Calculated properties

| crystal | space group | case | functional | remark | result |
|---|---|---|---|---|---|
| Cd2 Mg1 Se3(10-10) | P6$_3$mc | 7.5 Å thick | revPBE | doubtful: it includes the strain energy of another functional's geometry | specific surface energy 0.28 J m-2 |
| ordered Sn$_{0.375}$Si$_{0.125}$Ge$_{0.5}$ | P-43m | phosphorus on the germanium site (P$_{\mathrm{Ge}}$), doped with 6.25% phosphorus | DFT (LDA) | - | near-Fermi-level density of states (DOS, window half-width ≈ 0.4 eV) 0.138 states/eV per atom |
| S1 Se1 W1 | P-3m1 | ultrathin sheet, 2-layer stack | DFT (LDA) | - | VBM depth below vacuum 5.88 eV |
| zinc diphosphide | - | (001)-oriented film, thickness ~14 Å, As replacing the outermost P atoms | PBE0@PBE | - | conduction band minimum below the vacuum level 2.83 eV |
| PbSb2O6-type calcium metaantimonate | P-31m | - | DFT-HSE06 | - | computed minimum direct band gap 5.047 eV |
| MgZnO2 | P3m1 | (11-20) surface, 6.5 Å film | DFT-PBEsol | - | conduction band minimum below the vacuum level 3.59 eV |
| Sc3 Th1 | Pm-3m | - | PET-MAD-S 1.6 (machine-learned potential) | - | E$_f$ 0.02 eV per atom |
| Al2 Co1 Ni1(100) | P2$_1$ | 13.7 Å thick | optB88-vdW | - | work function 4.49 eV |
| B1 Ca3 N3 | P4/mmm | neutral vacancy on the nitrogen sublattice (V$_{\mathrm{N}}$) (5-fold site), 28-atom host supercell | DFT-PBEsol | doubtful | net spin magnetic moment per cell 1 μ_B |
| wurtzite ZnO | P63mc | (10-10) surface, 11.4 Å film | DFT-r2SCAN | - | specific surface energy 1.11 J m-2 |
| Bi2 Sb4 Se6 Te3 | C2/m | ultrathin sheet, number of layers: 1 | PBEsol+D3(BJ) | - | hole effective mass (harmonic mean over directions) 1.486 m_0 |
| Au1 Cu5(001) | P2/m | 12.8 Å thick | EAM (force field) | - | specific surface energy 1.31 J m-2 |
| ordered In$_{0.5}$AlGa$_{0.5}$O$_3$ | Cm | - | HSE06@PBE | - | computed bandgap energy 4.34 eV |
| Al2 Ga2 O8 Sn1 | C2/m | - | MACE-MPA-0 (machine-learned potential) | - | modulus of rigidity (Hill average) 75.03 GPa; aggregate Young's modulus Y (VRH) 191.9 GPa; Poisson's ratio (Hill) 0.279 |
| 4H-silicon carbide(10-10) | - | H-capped slab of thickness 8.0 Å | DFT-PBE | - | VBM depth below vacuum 5.02 eV |
| 2H-NbS2 | P63/mmc | sheet, 1 layer | DFT (LDA) | - | work function 6.27 eV |